{"formula": "ZrCoNi", "sg": "Imma", "xc": "r2SCAN", "energy of formation [eV per atom]": -0.29}